First-principles data

ZrSnSSe3 (space group P3m1), +1.2% biaxial strain in the (0001) plane by r2SCAN+D3(BJ) -> calculated band gap Eg 0.85 eV